[VO(C₂HO₄)(OH)(H₂O)₂]+ in water, octahedral, singlet, ligand bound by 2 carboxyl O, protonated at carboxyl O; ligand, in any protonation state: oxalate by B3LYP-D4/C-PCM with 12 explicit outer waters (remark: a species often fell apart among outer waters) → mean bond length from V to the ligand's carboxyl O 2.018 Å, mean bond length from V to oxo 1.587 Å, mean bond length from V to hydroxide 1.719 Å, mean bond length from V to water 2.123 Å, number of hydrogen bonds donated to the outer waters 6, number of hydrogen bonds accepted from the outer waters 4
Cl-terminated Si(100)-(2×1) (one Cl per dimer atom), etch step (*Ge)(*Si)SiCl2 + HCl(g) → (*Ge)SiCl3 + *SiH (HCl breaking the Si-Si back bond; once the site has reacted with 1 Cl2; Ge in place of one of the site's Si neighbours), computational cell spanning 1.18 nm² in the surface plane by HSE06-D3(BJ)//r²SCAN+rVV10 (remark: not checked against measurements; includes the strain of a crowded layer) → adsorption energy before reaction (negative if bound) -0.18 eV, reaction energy (from the separated reactants to the product) -0.18 eV
adsorbate-free Ru(0001), surface Ru atom (bonded to 9 Ru, and to N of the adsorbate; 0.1 Å above the adsorbate-free surface's top heavy atom) beside reacted SiMe3(NHSiMe3) (split into C5H16NSi2 (on Ru) and CH3 (on Ru)), surface coverage 0.99 nm⁻² by RPBE ΔSCF on r²SCAN+rVV10 geometries (remark: its lab check passed, but had no case like this; other products may be lower) → core-level Ru 3d5/2 binding energy (from the Fermi level, calibrated to one measured line) 279.84 eV, core-level Ru 3d5/2 binding-energy shift (relative to the substrate's own line) -0.16 eV
amorphous Ga-Zn oxide (Ga:Zn = 5:1), Ga atom (bonded to 4 O at 1.84 to 1.91 Å), defect-free, quenched sample 2 by r²SCAN (remark: such values missed their lab check; a learned potential made the glass) → quadrupole coupling C_Q of ⁷¹Ga 34.8 MHz, field-gradient asymmetry η 0.09
Ti-doped antipolar orthorhombic Pbca ZrO₂ with 12.5% of the cation sites occupied by Ti, σ = 0, single SQS configuration, Zr₂₈Ti₄O₆₄ by HSE06 on r²SCAN+rVV10 geometries (remark: not checked against measurements) → computed band gap (counting any defect levels) 4.58 eV
oxygen vacancy in amorphous mixed In–Zn oxide, metal ratio In:Zn = 2:1 by DD-PBE0 (remark: a learned potential made the glass; not checked against measurements; only 7 of 32 sites gave a value; in r2SCAN it would probably ionise first at most sites; a larger cell would probably lower r2SCAN's barrier at most sites) → standard deviation over sites of the lowest single-hop barrier (charge 0, the vacancy moves) 0.57 eV
amorphous SiO₂ with free OH at a surface density of 1.4 groups/nm², one impact of a neutral 25 eV Ar atom, incident along the normal, on a line that passes 0.34 Å from O 0.6 Å below the top and 1.46 Å from Si 1.2 Å below the top, slab at 0 K by r²SCAN molecular dynamics (remark: the total energy wasn't well conserved; one trajectory, not a mean; a learned potential made the glass) → greatest recoil energy of any of the slab's O atoms 11.80 eV, greatest recoil energy of any of the slab's Si atoms 1.39 eV, greatest recoil energy of any of the slab's H atoms 0.22 eV
hydrogenated a-Si containing 10 atomic percent hydrogen (represented by H₁₂Si₁₀₈), one H2 molecule by transition-state theory on r²SCAN+rVV10 (remark: not checked against measurements; a learned potential made the glass; for the intact gas, which may also react with the glass; uncertain by an order of magnitude or more; a real film may be far more permeable; in some cells the gas only turns or shifts at the saddle, or the barrier is only a lower bound for its path) → log10 of the permeability in mol/(m s Pa) (dilute gas, 25 °C, median over 5 cells) -37.6, log10 of the permeability in mol/(m s Pa) (dilute gas, 200 °C, median over 5 cells) -28.4, log10 of the permeability in mol/(m s Pa) (dilute gas, 400 °C, median over 5 cells) -23.7
step in which adsorbed CH₃OH and adsorbed O react to give adsorbed CH₃O and adsorbed OH on W(110) by optB88-vdW//rev-vdW-DF2 (remark: not checked against measurements) → reaction energy (each species adsorbed separately) -0.19 eV
hydroxylated monoclinic ZrO₂(1̄11) with 4.5 bridging OH nm⁻², tetrakis(dimethylamido)zirconium adsorbed, cell footprint 1.33 nm² by r²SCAN+rVV10 (remark: includes a rearrangement of the surface) → shortest distance from the molecule's Zr to the surface's O 2.18 Å, shortest distance from the molecule's N to the surface's Zr 2.41 Å, shortest distance from the molecule's N to the surface's H 1.94 Å, elongation of the molecule's most stretched Zr-N bond on adsorption 14 %, net Bader charge of the adsorbed molecule 0.07 e
O vacancy with 2 added F atoms near the amorphous SiO₂/amorphous InGaZnO₄ interface, 1.6 Å into the a-SiO₂ from interface 1 by HSE06 (remark: one site in one model; includes a wider rearrangement of the stack; not checked against measurements) → binding energy (positive if bound) relative to 2 separate atoms of interstitial F 3.8 Å into the amorphous SiO2 (Fermi level at the VBM of amorphous InGaZnO4) 0.49 eV
GaN, Tiᵢ defect by r²SCAN with HSE06 band edges (remark: a lower state may be missing; less sure for a partly filled d or f shell; the host's gap may be too narrow) → transition level above valence band (+2/+1) 3.03 eV, transition level below conduction band (+2/+1) 0.18 eV
amorphous In-Ga-O with In:Ga = 1:1, O atom (bonded to 2 In and 1 Ga; 3.07 Å from the defect) at an O vacancy (charge 0; the missing O was bonded to 4 In; nearest metals In at 1.7 Å, In at 2.1 Å, In at 2.5 Å, In at 2.6 Å and Ga at 3.8 Å) by HSE06 on r²SCAN geometries (remark: such values missed their lab check; a learned potential made the glass; includes a lasting rearrangement of the glass) → quadrupole coupling C_Q of ¹⁷O 4.40 MHz
clean copper (111) surface, SiH2I2 adsorbed, 0.88 nm² surface unit cell, gas-phase pressure of 10 Pa by transition-state theory on optB88-vdW//r²SCAN+rVV10 (remark: not checked against measurements; the adsorbed molecule has a nearly broken bond) → log10 of the equilibrium fractional coverage by the intact molecule, ignoring reactions (250 °C) 0.0
H-decorated N dangling bond at an Si–N–Si site close to the Si₃N₄-on-Si(001) interface, 0.1 Å deep in Si, measured from interface 2 by HISS (remark: one site in one model; shallow levels aren't counted; a lower structure may be missing) → stable charge across the gap of Si 0.00 e
a-In–Ga–Zn–O with cation ratio In:Ga:Zn = 5:1:3, Zn atom (bonded to 4 O at 1.92 to 2.04 Å), defect-free, melt-quenched sample 2 by r²SCAN (remark: such values missed their lab check; a learned potential made the glass) → quadrupole coupling C_Q of ⁶⁷Zn -16.9 MHz, field-gradient asymmetry η 0.36
amorphous InGaZnO4 of low density (5.53 g/cm³), O atom (neighbours Zn at 1.98 Å (which has 4 O), Zn at 1.99 Å (4 O), In at 2.08 Å (5 O), In at 2.38 Å (4 O); 3.69 Å from the defect) at an O vacancy holding one H (charge -1; as H on metal; the missing O was bonded to 3 In and 1 Zn; nearest metals In at 1.7 Å, Zn at 2.0 Å, In at 2.5 Å, In at 2.7 Å and In at 2.8 Å) by r²SCAN (remark: not checked against measurements; a learned potential made the glass; it may ionize in a larger cell; metals trap two of the electrons, and in HSE06 such forms are almost never as stable as charge +1; without the cell's charged background, about 0.2 eV higher per unit of positive charge; with the core hole its sign may differ) → initial-state O 1s binding-energy shift (relative to its element's mean in the defect-free film) -0.18 eV, initial-state O 1s binding-energy shift (relative to the same atom without the defect) -0.55 eV
thermal ALD of Ir on Ir(111) using Ir(EtCp)(COD) and HCHO, doses: 10 Pa for 2 s then 100 Pa for 10 s, with 5 s purges, cod: 1,5-cyclooctadiene by a mean-field microkinetic model on r²SCAN+rVV10//rev-vdW-DF2 (worse than guessing on published processes) (remark: this model missed its lab check; the model has no sink for the precursor's carbon, so any that stays limits growth; no growth of Ir, with solid C favoured; that may be false, as this functional puts deposition too far uphill) → net Ir growth per cycle (100 °C) 0.00 atoms/nm², net Ir growth per cycle (200 °C) 0.00 atoms/nm², net Ir growth per cycle (300 °C) 0.00 atoms/nm², net Ir growth per cycle (400 °C) 0.00 atoms/nm²
the gas-phase reaction Si(CH3)3(OC(CH3)(CHC(CH3)(O))) → Si(CH2)(CH3)(OC(CH3)(CHC(CH3)(O))) + CH4 by optB88-vdW//PBE0-D3(BJ) (remark: not checked against measurements) → reaction enthalpy at 298 K 103.4 kJ/mol
the reaction Al(CH3CH(CH3)O)Cl2* → Al(CH3CH(CH3)O)Cl* + Cl* on Al-terminated Al3Ti(110) by r²SCAN+rVV10//rev-vdW-DF2 (remark: the same calculation in rev-vdW-DF2 missed its lab check; the top lies below the separated reactants or products) → activation barrier from the adsorbed reactant 0.31 eV, energy of the transition state relative to the gas-phase reactant -2.51 eV
Aurivillius-phase SrBi2Ta2O9 (Cmc21), Nb on Bi's site by r²SCAN with HSE06 band edges + a polaron self-interaction correction (remark: such peaks were too low in GaN) → emission peak if radiative (hole capture at charge +1) 2.43 eV
polar orthorhombic (Pca21) ZrO2 with Mg on 3.12% of the cation sites and compensating vacancies on 1.56% of the O sites, (111) film at -2% biaxial strain, one quasi-random Zr31MgO63 cell, uniform polarization reversal with oxygen crossing the cation planes, through Pbcm by PBEsol (remark: not checked against measurements) → switching barrier 116.9 meV per formula unit, energy of the reversed state relative to the start, with the dopants left in place 0.2 meV per formula unit, spontaneous polarization (half the charge switched along c) 64.1 μC/cm²
a-In–Ga–Zn–O with cation ratio In:Ga:Zn = 3:1:2, O atom (bonded to 3 In and 1 Zn; 3.38 Å from the defect) at an O vacancy (charge +2; the missing O was bonded to 1 In, 1 Ga and 2 Zn; nearest metals Zn at 2.3 Å, In at 2.7 Å, Zn at 2.7 Å, Ga at 2.9 Å and Ga at 3.3 Å) by HSE06 on r²SCAN geometries (remark: such values missed their lab check; a learned potential made the glass) → quadrupole coupling C_Q of ¹⁷O 3.02 MHz
step in which adsorbed MoH₂ and adsorbed H react to give adsorbed MoH and adsorbed H₂ on Mo(110) by harmonic transition-state theory on r²SCAN+rVV10//rev-vdW-DF2 (remark: the same calculation in rev-vdW-DF2 missed its lab check on barriers; only an estimate, as no saddle converged) → log10 of the forward rate constant in s⁻¹ (200 °C, per site at unit coverages) 0.4, log10 of the forward rate constant in s⁻¹ (300 °C, per site at unit coverages) 2.8, log10 of the forward rate constant in s⁻¹ (400 °C, per site at unit coverages) 4.5, log10 of the backward rate constant in s⁻¹ (300 °C, per site at unit coverages) 11.4
SiH adsorbed on Si-terminated tetragonal WSi₂(112), 1.24 nm² of surface per periodic cell by rev-vdW-DF2 (remark: not checked against measurements; the surface itself rearranges; lies above a mixture of thinner and denser layers in rev-vdW-DF2; may be far too high, as forms that rebuild the surface were set aside) → mean formation energy per adsorbate (7.2 per nm², against SiH4(g) and H2(g)) -0.29 eV
gaseous SiH2(NMe3)⁺, doublet, cation of: dihydrido(trimethylamine)silicon by ωB97X-D3(BJ) → Hirshfeld charge on the Si atom 0.41 e, Hirshfeld charge on each lone H on the central Si -0.03 e, Hirshfeld charge on the trimethylamine ligand 0.64 e, Hirshfeld spin population on the Si atom 0.79, Hirshfeld spin population on each lone H on the central Si 0.05, Hirshfeld spin population on the trimethylamine ligand 0.1
perovskite SrTiO₃:Hf (6 Hf_Ti per 8 f.u.), space group P21, single quasi-random configuration, relaxed stress-free cell, referred to pseudocubic axes a ≤ b ≤ c by LDA (remark: the same calculation in r2SCAN+rVV10 missed its lab check; the cell is polar, so this may be a frozen ferroelectric's response; omits the quantum motion that keeps real SrTiO3 non-polar) → soft-mode frequency along a 107 cm-1, soft-mode frequency along b 191 cm-1, soft-mode frequency along c 165 cm-1, soft-mode share of the ionic permittivity along a 0.11, soft-mode share of the ionic permittivity along b 0.29, soft-mode share of the ionic permittivity along c 0.24
electron-induced heterolytic cleavage CHClI₂ → CHI₂⁺ + Cl⁻ in the gas phase by PBE0-D3(BJ)//ωB97X-D3(BJ) (remark: not checked against measurements) → thermochemical threshold energy at 0 K 7.35 eV
β-Si₃N₄ (No. 176), Ag_{Si} defect, overall spin moment 4 μB when the defect charge is +1, 3 μB when it is 0 by DD-r²SCAN (remark: the spin is unsure; such values missed their lab check) → relaxation energy (charge +1, from the geometry of charge 0) 0.59 eV, Huang Rhys factor (charge +1, from the geometry of charge 0) 11, effective phonon energy (charge +1, along the +1/0 configuration coordinate) 40 meV, relaxation energy (charge 0, from the geometry of charge +1) 0.64 eV, Huang Rhys factor (charge 0, from the geometry of charge +1) 12, effective phonon energy (charge 0, along the +1/0 configuration coordinate) 44 meV
the gas-phase dissociative electron attachment e⁻ + Co(CO)(NO)(CNMe) → Co(CO)(NO) + CNMe⁻ (as loosely held pieces), CNMe: methyl isocyanide by PBE0-D3(BJ)//ωB97X-D3(BJ) (remark: not checked against measurements) → thermochemical threshold energy at 0 K 1.96 eV
monoclinic (P21/c) ZrO2 with uncompensated vacancies on 4.69% of the O sites, stress-free, Zr32O61 cell by HSE06 (remark: not checked against measurements) → mean static permittivity (at fixed strain) 19.3, mean optical permittivity 5.20, lowest principal static permittivity (at fixed strain) 16.1, middle principal static permittivity (at fixed strain) 19.9, highest principal static permittivity (at fixed strain) 21.8
gas-phase dissociation AlMe2Br → AlMe2 + Br by B2GP-PLYP-D3(BJ)//ωB97X-D3(BJ) (remark: not checked against measurements) → bond dissociation energy at 0 K 4.54 eV